DFT results

Q: What does DFT-PBEsol give for a neutral vacancy on the magnesium sublattice in tetragonal BaMg₂InGa in I4mm (25-atom supercell, referenced to the pure elements)?
A: The formation energy is 1.6 eV.

Q: What does DFT-HSE06 give for a neutral rhodium antisite on the iridium site (site 1 of 2) in orthorhombic Y₂Ir₄RhB₄ in Fmmm (33-atom supercell, referenced to the pure elements) (remark: doubtful: it includes the strain energy of another functional's geometry)?
A: The formation energy is -0.1 eV.

Q: What does DFT-HSE06 give for a neutral Li interstitial in SnGeSiO6 in P312 (27-atom cell, from the pure elements) (remark: doubtful: it includes the strain energy of another functional's geometry)?
A: The formation energy is 0.3 eV.

Q: What does DFT-r2SCAN give for a neutral vacancy on the gallium sublattice (next to 4 Fe and 6 Ga) in monoclinic ZrFe₅Ga₇ in C2 (26-atom supercell, referenced to the pure elements)?
A: The formation energy is 1.3 eV.

Task: estimate the DFT (LDA) result for a neutral vacancy on the tin sublattice (site 3 of 5) in orthorhombic ordered Si₀.₅Sn₀.₅ in Imm2 (30-atom host supercell, Sn-rich regime) (remark: doubtful: it includes the strain energy of another functional's geometry).
Answer: formation energy 2.2 eV

Task: estimate the DFT (LDA) result for a neutral lead antisite on the tin site in tetragonal Pb₃Sn₂SSe₄ in I4/mmm (30-atom supercell, referenced to the pure elements).
Answer: formation energy -0.3 eV

Q: What does DFT-HSE06 give for neutral hydrogen at an interstitial site in pyrite-type PdN₂ (48-atom host supercell, Pd-rich regime) (remark: doubtful: it includes the strain energy of another functional's geometry)?
A: The formation energy is 1.2 eV.

Q: What does mBEEF give for a neutral vacancy on the tellurium sublattice (site 2 of 4) in tetragonal Pb₆CdTe₇ in I4/mmm (28-atom supercell, referenced to the pure elements) (remark: doubtful: it includes the strain energy of another functional's geometry)?
A: The formation energy is 2.0 eV.

Task: estimate the DFT-PBEsol result for a neutral Cd vacancy in CdSnAs2 in P-4m2 (32-atom cell, from the pure elements) (remark: doubtful).
Answer: formation energy 1.6 eV

Task: estimate the DFT-PBEsol result for a neutral vacancy on the copper sublattice in primitive-mixed CuAu Cu₂ZnSnS₄ (32-atom supercell, referenced to the pure elements).
Answer: formation energy 0.8 eV

Q: What does DFT-r2SCAN give for a neutral vacancy on the gallium sublattice (site 3 of 4) in triclinic ordered Ga₀.₇Al₀.₃ in P1̄ (30-atom host supercell, Ga-rich regime)?
A: The formation energy is 0.0 eV.

Task: estimate the MS-PBEl result for a neutral In vacancy in Au3Ag2In in P-6m2 (24-atom cell, from the pure elements) (remark: doubtful: it includes the strain energy of another functional's geometry).
Answer: formation energy 0.0 eV

Q: What does BEEF-vdW give for the neutral scandium self-interstitial in hexagonal ScCuIn in P6₃/mmc (36-atom supercell, referenced to the pure elements) (remark: doubtful: it includes the strain energy of another functional's geometry)?
A: The formation energy is 1.6 eV.

Q: What does DFT-r2SCAN give for neutral hydrogen at an interstitial site in tetragonal NiCu₃ in I4/mmm (32-atom host supercell, Cu-rich regime)?
A: The formation energy is 0.1 eV.

Task: estimate the DFT-PBEsol result for a neutral vacancy on the lead sublattice (site 3 of 4) in orthorhombic Pb₄Sn₃S₇ in Imm2 (28-atom supercell, referenced to the pure elements).
Answer: formation energy 1.6 eV

Task: estimate the DFT-HSE06 result for neutral hydrogen at an interstitial site in trigonal MgCdZn₄S₆ in P3m1 (36-atom supercell, referenced to the pure elements) (remark: doubtful: it includes the strain energy of another functional's geometry).
Answer: formation energy 2.6 eV

Task: estimate the SevenNet-0 (machine-learned potential) result for a neutral vacancy on the carbon sublattice (site 1 of 2) in monoclinic Zr₆C₃O₂ in C2/m (33-atom supercell, referenced to the pure elements).
Answer: formation energy 2.2 eV

Task: estimate the DFT-r2SCAN result for a neutral vacancy on the ruthenium sublattice in hexagonal MgRuAs in P6̄2m (54-atom supercell, referenced to the pure elements).
Answer: formation energy 0.9 eV

Q: What does DFT-r2SCAN give for a neutral vacancy on the antimony sublattice (site 2 of 2) in rhombohedral Ga₃PSb₂ in R3 (24-atom supercell, referenced to the pure elements) (remark: doubtful)?
A: The formation energy is 2.3 eV.

Q: What does DFT-PBEsol give for a neutral silicon antisite on the tin site (next to 3 Ge and 1 Si) in trigonal SnGeSi₄ in P3m1 (36-atom supercell, referenced to the pure elements)?
A: The formation energy is -0.5 eV.

Task: estimate the DFT-PBEsol result for a neutral aluminum antisite on the indium site (site 3 of 5) in rhombohedral ordered In₀.₆₂₅Al₀.₃₇₅As₀.₅Sb₀.₅ in R3m (64-atom supercell, referenced to the pure elements).
Answer: formation energy -0.2 eV

Q: What does DFT-r2SCAN give for the neutral antimony self-interstitial in trigonal ordered GaP₀.₂₅As₀.₃₇₅Sb₀.₃₇₅ in P3m1 (48-atom supercell, referenced to the pure elements) (remark: doubtful: the cell, or its vacuum, may be too small for this result)?
A: The formation energy is 3.8 eV.

Task: estimate the r²SCAN+D3(BJ) result for neutral oxygen at an interstitial site in trigonal Ta₁₀Ga₆C in P3̄1m (34-atom supercell, referenced to the pure elements).
Answer: formation energy -3.3 eV

Task: estimate the SCAN+rVV10 result for a neutral Ba vacancy (3-fold site) in Ba4N2HBr in R-3m (32-atom cell, from the pure elements) (remark: doubtful: it includes the strain energy of another functional's geometry).
Answer: formation energy 3.9 eV

Q: What does DFT-HSE06 give for a neutral germanium antisite on the titanium site (10-fold site) in tetragonal Ti₄ZnGe₇ in I4̄m2 (48-atom supercell, referenced to the pure elements) (remark: doubtful: it includes the strain energy of another functional's geometry)?
A: The formation energy is 4.1 eV.

Task: estimate the rev-vdW-DF2 result for a neutral vacancy on the antimony sublattice (6-fold site) in triclinic BiSbSTe₂ in P1 (30-atom supercell, referenced to the pure elements).
Answer: formation energy 2.0 eV

Q: What does SevenNet-l3i5 (machine-learned potential) give for a neutral Mg vacancy in Mg2Cd3ZnTe6 in P-4m2 (24-atom cell, from the pure elements)?
A: The formation energy is 2.6 eV.

Q: What does DFT-HSE06 give for a neutral rhodium antisite on the ruthenium site (site 1 of 3) in tetragonal Y₄Ru₃Rh in P4/mmm (32-atom supercell, referenced to the pure elements) (remark: doubtful: it includes the strain energy of another functional's geometry)?
A: The formation energy is -1.4 eV.

Q: What does DFT-HSE06 give for neutral oxygen at an interstitial site in tetragonal Co₈Pt in I4/mmm (27-atom host supercell, Co-rich regime) (remark: doubtful: it includes the strain energy of another functional's geometry)?
A: The formation energy is -1.3 eV.

Task: estimate the SevenNet-0 (machine-learned potential) result for a neutral vacancy on the zinc sublattice in orthorhombic ordered Cd₀.₅Zn₀.₅S₀.₇₅Se₀.₂₅ in Amm2 (32-atom supercell, referenced to the pure elements).
Answer: formation energy 3.0 eV

Q: What does DFT-HSE06 give for the neutral tin self-interstitial in monoclinic Ca₂Ir₂InSn₃ in Cm (32-atom supercell, referenced to the pure elements) (remark: doubtful: it includes the strain energy of another functional's geometry)?
A: The formation energy is 2.7 eV.

Q: What does DFT-r2SCAN give for a neutral S interstitial in Cd5ZnS2Se4 in Cm (36-atom cell, from the pure elements)?
A: The formation energy is 1.1 eV.